Calculated properties

ωB97M-V with measured sublimation enthalpies and rev-vdW-DF2's formation energy of the solid gives the reaction Ta(N(CH3)2)5(g) + 3/2 [Al(N(CH3)2)3]2(g) → Al3Ta(s) + 9/2 HN(CH3)2(g) + 19/2 CH3NCH2(g) + 5/2 H2(g) (remark: this method missed its lab check) a ΔrH(298 K) of 15.94 eV.

RPBE + transition-state theory with a kT/h prefactor gives an N dangling-bond defect (two Si back bonds) near the nitrogen-incorporated SiO2/Si(001) interface (1.9 Å into the amorphous SiO2 from interface 2, total charge 0, reaction: N-H → bare N + H in a nearby bond) (remark: one path at one site in one model; not checked against measurements) a common logarithm of the forward rate coefficient in s⁻¹, with zero-point correction, at 125 °C of -26.0, a common logarithm of the forward rate coefficient in s⁻¹, with zero-point correction, at 400 °C of -9.9, a log10 kr (s⁻¹, ZPE-corrected, T = 125 °C) of 8.2 and a log10 kr (s⁻¹, ZPE-corrected, T = 400 °C) of 10.4.

r2SCAN+rVV10 gives the reaction Ru(tmm)(CO)3 → C7H5O3Ru* + H* (by C-H scission; Ru(tmm)(CO)3 = tricarbonyl(trimethylenemethane)ruthenium) at a full inhibitor layer of benzaldehyde (bound by benzaldehyde → C7H5O* + ½ H2; 2.5 per nm²) on clean (0001) facet of Ru (lateral cell area: 1.57 nm²) (remark: the inhibitors move aside, over an unknown barrier) a TS bond length of the reacting C–H pair of 1.64 Å, a TS bond length of the reacting H–Ru pair of 1.61 Å and a TS bond length of the reacting C–Ru pair of 2.42 Å.

DD-PBE0 gives an O vacancy holding one H in amorphous Ga-Zn oxide (Ga:Zn = 5:1) (remark: a learned potential made the glass; not checked against measurements) a SD over sites of the lowest one-hop barrier from H on a metal to a hydroxyl, charge state +1 of 0.27 eV and a σ of the lowest single-hop Em over sites (H transfer from metal to metal, charge +1) of 0.54 eV.

LDA predicts that PbZrO3 (defect pyrochlore) (relaxed to zero stress) (remark: not checked against measurements; the defect-pyrochlore cell's phonons weren't tested) has an energy difference ΔE relative to the perovskite structure of 669.0 meV per formula unit.

scalar-relativistic MP2 gives an isolated pair of neutral Mn and Ag atoms (lowest electronic state found, relative to the separate atoms) (remark: not checked against measurements) an interatomic potential energy U(r) at r = 0.3 Å of 7626.0 eV, an interatomic potential energy U(r) at r = 0.35 Å of 5126.9 eV, an interatomic potential energy U(r) at r = 0.4 Å of 3572.0 eV, an interatomic potential energy U(r) at r = 0.45 Å of 2565.8 eV, an interatomic potential energy U(r) at r = 0.5 Å of 1894.6 eV and an interatomic potential energy U(r) at r = 0.6 Å of 1026.8 eV.

HSE06 ΔSCF on r2SCAN+rVV10 geometries gives a surface Si atom (bonded to 3 Si, and to Si of the adsorbate; 0.3 Å below the adsorbate-free surface's top heavy atom) beside reacted SiH3(NEt2) (split into SiH3 (on Si) and C4H10N (on Si)) on unpassivated silicon (100) in the p(2×2) tilted-dimer structure (adsorbed at a surface density of 0.85 × 10¹⁴ per cm²) (remark: its lab check passed, but had no case like this; other products may be lower) an EB(Si 2p3/2) (adsorbate-free surface E_vac = 0, calibrated to one experimental line) of 104.12 eV and a XPS chemical shift of Si 2p3/2 from the substrate component of -0.18 eV.

HSE06 ΔSCF on r2SCAN geometries predicts that an In atom (neighbours O at 2.08, 2.10, 2.19, 2.20, 2.21 and 2.56 Å; nearest metal In at 3.26 Å) in InGaZnO4 in a low-density amorphous state at 5.53 g/cm³ (sample 5, generated by quenching, no defect introduced) (remark: not checked against measurements; a learned potential made the glass) has an EB(In 3d) − ⟨EB(In 3d, defect-free film)⟩ of -0.45 eV.

HISS gives vacant O site near the boundary between non-crystalline ZrO2 and non-crystalline Al2O3 (a-Al2O3 side, 0.1 Å from interface 1, local coordination 1 Al + 2 Zr) (remark: one site in one model; the glass itself may hold the carrier; the defect moves or rebonds away from this site; the same calculation in HSE06 missed its lab check) a (+1/-1) charge transition level above the VBM of amorphous ZrO2 of 5.60 eV.

optB88-vdW//rev-vdW-DF2 gives the (001) surface plane of ZrAl3 (I4/mmm) (outer planes as cut: Al2/Al/Zr/Al2 at depths of 0.0/2.2/2.3/4.3 Å, axes: 4.0 × 4.0 × 17.3 Å) (remark: not checked against measurements) a work function φ of 4.34 eV. As measured, ZrAl3 (phase not stated) has a work function of 3.31 eV (1400 K, approximate).

B2GP-PLYP-D3(BJ)//ωB97X-D3(BJ) predicts that ion-pair production in the gas phase (e + BBr2 → BBr⁺ + Br⁻ + e) (remark: not checked against measurements) has a 0 K thermochemical threshold energy of 9.10 eV.

r²SCAN predicts that an O atom (bonded to 4 Ga; to 3 Ga without the defect; 3.53 Å from the defect) at an O vacancy (charge +2; the missing O was bonded to 3 Ga; nearest metals Ga at 2.6 Å, Ga at 2.8 Å, Ga at 2.8 Å, Ga at 3.0 Å and Ga at 3.2 Å) in glassy Ga2O3 (remark: such values missed their lab check; a learned potential made the glass) has a ¹⁷O quadrupole coupling constant (C_Q) of -3.93 MHz and a η (EFG) of 0.42.

r²SCAN predicts that polar orthorhombic (Pca21) HfO2 with Sn on 3.12% of the cation sites (stress-free, one quasi-random Hf31SnO64 cell) (remark: not checked against measurements) has a calculated E_gap (counting any defect levels) of 4.49 eV.

r2SCAN+rVV10 gives layered hexagonal (held flat) Zn0.67Mg0.33O with Be on 16.7% of the cation sites (stress-free, one quasi-random Zn24Mg16Be8O48 cell) a Zn effective coordination number of 4.3, an average first-shell bond length of Zn of 2.006 Å, a Mg effective coordination number of 4.5, an average first-shell bond length of Mg of 2.006 Å, a Be effective coordination number of 2.9 and an average first-shell bond length of Be of 1.636 Å.

optB88-vdW//rev-vdW-DF2 predicts that the reaction Ti(CH3)2Cp2(g) + 2 SiH3CH3(g) → TiSi2(s) + 14/5 CpH(g) + 28/5 H2(g) (remark: this method missed its lab check, putting depositions too far uphill) has a ΔE_elec of reaction of 3.27 eV, a reaction free energy at 200 °C with each gas at 1 bar of -0.36 eV, a reaction free energy at 300 °C with each gas at 1 bar of -0.99 eV and a reaction free energy at 400 °C with each gas at 1 bar of -1.61 eV.

PBE0-D3(BJ) gives the gas-phase reaction Co(CO)2(NO)(CNMe) → Co(CO)(NO)(CNMe) + CO (CNMe: methyl isocyanide) (remark: this method missed its lab check; the functionals disagree widely) a BDE at 298 K of 139.7 kJ/mol and a reaction entropy ΔSr (298 K, 1 bar) of 163 J/(mol K).

PBEsol ΔSCF on r2SCAN+rVV10 geometries gives a C atom (bonded to O and 2 C, and to Mo of the surface) of intact adsorbed acetone on uncovered (110) face of molybdenum (adsorbed at a surface density of 0.89 × 10¹⁴ per cm²) a BE(C 1s) relative to the Fermi edge with single-line experimental calibration of 285.27 eV.

transition-state theory with Eckart tunneling on r2SCAN-D4//ωB97X-D3(BJ) gives the gas-phase reaction CoCp2 + Si(NH2)4 → Co(NHSi(NH2)3)Cp + CpH (second reactant: a molecular model of an amino group; surface modeled: silicon nitride) (remark: not checked against measurements; another of the model's groups binds in the highest saddle, which may lie too low; needs a change of spin, so may be far slower) a log₁₀ of the high-pressure limiting rate coefficient in cm³ molecule⁻¹ s⁻¹ for the quartet channel at 100 °C of -30.6, a log₁₀ of the high-pressure limiting rate coefficient in cm³ molecule⁻¹ s⁻¹ for the quartet channel at 200 °C of -27.1, a log₁₀ of the high-pressure limiting rate coefficient in cm³ molecule⁻¹ s⁻¹ for the quartet channel at 300 °C of -24.8 and a log₁₀ of the high-pressure limiting rate coefficient in cm³ molecule⁻¹ s⁻¹ for the quartet channel at 400 °C of -23.2.

r2SCAN+rVV10//rev-vdW-DF2 predicts that an adlayer of atomic Pt on Si-terminated PtSi(011) (axes b < a < c) (simulation cell of 1.58 nm² in the surface plane) (remark: not checked against measurements; the surface itself rearranges; lies above a mixture of thinner and denser layers in rev-vdW-DF2; may be far too high, as forms that rebuild the surface were set aside) has an average formation energy per adsorbate with respect to solid Pt, 7.6 adsorbates/nm² of 0.06 eV and an average formation energy per adsorbate with respect to solid Pt, 10.1 adsorbates/nm² of 0.00 eV.

HSE06 on r2SCAN geometries gives an In atom (bonded to 5 O at 2.08 to 2.27 Å) in amorphous In-Ga-Zn oxide (In:Ga:Zn = 1:2:1) (defect-free, quenched sample 3) (remark: such values missed their lab check, which had only other elements; a learned potential made the glass; the sign means little, as η is near 1) a C_Q (e²qQ/h) of ¹¹⁵In of -117 MHz.

DD-r2SCAN predicts that Al replacing La paired with a La-site vacancy in hexagonal La2O3 (P-3m1) (global-minimum configuration found for each charge state) (remark: not checked against measurements) has a relaxation volume in charge state -3 with the Fermi level at the valence band maximum of -2.5 Å^3, an Ω_rel for q = -3 with EF at the conduction-band minimum of -4.0 Å^3, a dΔE_f/dε for (001) in-plane biaxial strain (positive in tension), q = -3, εF = 0 at the VBM of 139 meV/%, a strain derivative of the defect formation energy for uniaxial stress along [100] (tensile strain positive), charge state -3, EF at the VBM, minimum over defect orientations of 7 meV/% and a max. dE_f/dε over orientations (uniaxial stress ∥ [100], tensile ε > 0, q = -3, EF = E_VBM) of 37 meV/%.

CCSD(T)//ωB97X-D3(BJ) predicts that the gas-phase ion-pair formation e⁻ + HNMe2 → NHMe⁺ (rearranged) + CH3⁻ + e⁻ (parent molecule: dimethylamine) (remark: not checked against measurements) has a 0 K thermochemical threshold energy of 9.31 eV.

HSE06 gives an interstitial B atom in AlSb (remark: a lower state may be missing; the guest may have taken a host atom's site; a further charge may be stable; this method missed its lab check) a most positive thermodynamically stable charge state of 1 e.

r2SCAN with HSE06 band edges predicts that an interstitial Al atom in beta-Si3N4 (remark: a lower state may be missing; an unsure finite-size correction; a charge may not be stable; the host's gap may be too narrow) has a (+2/+3) triple donor level above the valence band of 1.52 eV and a (+2/+3) triple donor level below the conduction band of 4.25 eV.

transition-state theory on rev-vdW-DF2//r2SCAN+rVV10 gives the reaction MoCl5 → MoCl4* + Cl* at a full inhibitor layer of ethanol (bound by EtOH + OH* → C2H5O* + H2O; 5.4 per nm²), less one molecule per cell, on a-Al2O3 (7.2 OH/nm²) (1.11 nm² surface unit cell, gas-phase pressure of 10 Pa) (remark: not checked against measurements; a surface atom is drawn up, over an unknown barrier; from a constrained structure, not a true saddle; one patch of a glass that a learned potential made; the product can fall back, so it assumes a further step that takes 1 s; the slab has a lower form; the true top may be higher; with estimated vibrations) a log10 of net reaction events per site per second at 250 °C, disregarding competing reactions of -15.9, a log10 of net reaction events per site per second at 400 °C, disregarding competing reactions of -15.2 and a log10 of net reaction events per site per second at 550 °C, disregarding competing reactions of -15.0.

RPBE on rescaled r2SCAN geometries gives a free-standing (111) slab, 0.62 nm thick, of NiSi2 (Fm-3m) (6-atomic-layer slab, both surfaces Si-terminated, unrelaxed spacing of 0.78 Å to the subsurface Ni layer, ordered F adlayer (8 atoms/nm²) on the top surface, T = 300 K, transport along [1-21]) (remark: not checked against measurements) a ballistic conductance per unit width at E − EF = -0.2 eV of 7.27 G₀/nm, a ballistic conductance per unit width at E − EF = -0.1 eV of 6.84 G₀/nm, a ballistic conductance per unit width at E − EF = +0.1 eV of 3.91 G₀/nm and a ballistic conductance per unit width at E − EF = +0.2 eV of 3.52 G₀/nm.

RPBE-D3//r2SCAN+rVV10 gives H2S on fluorinated cubic bixbyite Y2O3(111) at 9.3 F nm⁻² (molecularly adsorbed at 0.52 per nm²) (remark: not checked against measurements; one of several forms of this termination; at best metastable, as a reacted form is lower in r2SCAN+rVV10) an Ead (negative values indicate attraction to the surface) of -0.39 eV.

LAK on r2SCAN geometries predicts that a Ga atom (bonded to 4 O; 3.98 Å from the defect) at interstitial H (charge -1; as a hydroxyl; nearest metals Zn at 2.4 Å, In at 2.6 Å, In at 2.8 Å, In at 2.9 Å and In at 3.1 Å) in amorphous In-Ga-Zn oxide (In:Ga:Zn = 5:1:6) (remark: such values missed their lab check; a learned potential made the glass; metals trap two of the electrons, and in HSE06 such forms are almost never as stable as charge +1; includes a lasting rearrangement of the glass) has a quadrupole interaction constant C_Q of the ⁷¹Ga nucleus of -14.1 MHz.

detailed balance with unit sticking on r2SCAN+rVV10//rev-vdW-DF2 gives adsorbed SiBr2I2 on the silicon-terminated (210) surface of HfSi (indexed with b < c < a) (remark: the same calculation in rev-vdW-DF2 missed its lab check on binding energies; an adsorbate has partly split; some starts fell apart, so it may be short-lived) a log10 of the thermal desorption rate constant k_des in s⁻¹ at 200 °C of -14.9, a log10 of the thermal desorption rate constant k_des in s⁻¹ at 300 °C of -9.4 and a log10 of the thermal desorption rate constant k_des in s⁻¹ at 400 °C of -5.6.

CCSD(T)//ωB97X-D3(BJ) predicts that ion-pair production in the gas phase (e + GaH2I → GaH2⁺ + I⁻ + e) (remark: not checked against measurements) has a 0 K thermochemical threshold energy of 7.31 eV.

GGA-PBEsol predicts that AlN (wurtzite), Cr content 4.17% of cation sites (cell and ions relaxed to zero stress, single Al46Cr2N48 SQS cell) (remark: not checked against measurements) has a lattice parameter a of 3.122 Å and a lattice parameter c of 4.975 Å.

HSE06 gives an O vacancy in an Mo(110)-electrode stack of (010) m-HfO2 holding 5.6 more O per nm² (in m-HfO2, 4.3 Å from the outermost atomic plane of the electrode at interface 2, coordinated by 4 Hf, 9.4×10¹³ cm⁻²) (remark: one site in one model; only metastable here; not checked against measurements) a defect formation energy for electrons exchanged with the electrode Fermi level, with respect to O2 molecules of 6.29 eV, a reaction energy for O scavenging from this site by the electrode, interstitial incorporation in its interior (negative = exothermic) of 5.78 eV and an E(O moved to nearer interface) − E(O at this site) of 2.53 eV.